Calculated properties

Q: What does r2SCAN with HSE06 band edges give for a Re-for-Al substitution in InAl<sub>3</sub>As<sub>4</sub> in P-43m, No. 215 (atomically ordered alloy) (remark: spin-orbit coupling matters here, and is left out; less sure for a partly filled d or f shell)?
A: The (+/2+) level relative to the valence band maximum is 0.33 eV, the (+/2+) level's depth below the conduction band minimum is 1.83 eV, the (0/+) level relative to the valence band maximum is 0.81 eV, the (0/+) level's depth below the conduction band minimum is 1.34 eV, the (−/0) level relative to the valence band maximum is 1.81 eV and the (−/0) level's depth below the conduction band minimum is 0.34 eV.

Task: estimate the HISS result for a S-site vacancy in 2H-tungsten disulphide (total spin moment of 0 μB in the 0 charge state and 1 μB in the -1 charge state) (remark: this method missed its lab check).
Answer: (−/0) level relative to the valence band maximum 1.03 eV and (−/0) level's depth below the conduction band minimum 0.61 eV

Q: What does HSE06 give for interstitial Ta in alpha-Al2O3 in R-3c (net spin 0 μB at charge +3 and 1 μB at charge +2, in a metastable form at charge +2) (remark: one charge is never the lowest (negative U); it has rearranged away from the named sites)?
A: The (2+/3+) level relative to the valence band maximum is 5.41 eV and the (2+/3+) level's depth below the conduction band minimum is 2.70 eV.

Q: What does r²SCAN give for a defect pair of a Ti-for-Mg substitution and a Li-for-Mg substitution in magnesia (most stable configuration of each charge state) (remark: not checked against measurements)?
A: The (−/0) level relative to the valence band maximum is 4.68 eV, the pressure coefficient of the energy separation from the VBM up to the (0/-1) level is 19 meV/GPa and the d[E<sub>C</sub> − ε(0/-1)]/dP is 42 meV/GPa.

Q: What does r²SCAN give for a defect pair of an interstitial H atom and an Y-for-Hf substitution in polar orthorhombic hafnium dioxide in Pca2<sub>1</sub>, No. 29 (most stable configuration of each charge state) (remark: one charge would lose its carrier to a band; not checked against measurements)?
A: The (0/+) level relative to the valence band maximum is -0.12 eV, the pressure coefficient of the energy separation from the VBM up to the (+1/0) level is -5 meV/GPa and the d[E<sub>C</sub> − ε(+1/0)]/dP is 16 meV/GPa.

Task: estimate the G₀W₀@r2SCAN + r2SCAN relaxation energies result for a P-for-Mg substitution in MgZn<sub>7</sub>Se<sub>8</sub> in F-43m, No. 216 (atomically ordered alloy) (remark: a charge may not be stable; the host's gap may be too narrow; not converged with the cell's size; not checked against measurements).
Answer: (+/2+) level relative to the valence band maximum 0.69 eV

Task: estimate the HSE06 result for a defect pair of a N-site vacancy and a Hf-for-Al substitution in aluminum nitride (total spin moment of 1 μB in the -1 charge state and 0 μB in the -2 charge state).
Answer: (2−/−) level relative to the valence band maximum 4.83 eV and (2−/−) level's depth below the conduction band minimum 0.77 eV

Task: estimate the r²SCAN result for a vacancy of In next to a vacancy of O in bixbyite In2O3 in Ia-3 (on the In site with 6 O neighbours at a mean 2.19 Å, net spin 1 μB at charge 0 and 0 μB at charge -1) (remark: one charge is never the lowest (negative U); this method missed its lab check).
Answer: (−/0) level relative to the valence band maximum 0.75 eV and (−/0) level's depth below the conduction band minimum 0.92 eV